{"formula": "Sc8Tc4Cu3Au", "sg": "Pm-3m", "case": "spin-orbit: if heavy", "xc": "the bands' velocities (r²SCAN, with PBEsol's spin-orbit correction)", "plasma energy ħω_p (r2SCAN) [eV]": 2.05}
{"formula": "Sc5O6", "sg": "C2/m", "xc": "r²SCAN", "plasma energy ħω_p (r2SCAN) [eV]": 4.59, "electrical resistivity of a square nanowire 8 nm wide at 300 K (r2SCAN) [μΩ cm]": 40.7, "ρ_ph(77 K) from Ziman's formula with r2SCAN [μΩ cm]": 1.78, "τ_Drude (300 K, r2SCAN) [fs]": 7.2, "r2SCAN phonon-limited TCR at 300 K [% per K]": 0.444, "ratio of the largest to the smallest principal resistivity calculated with r2SCAN": 1.48}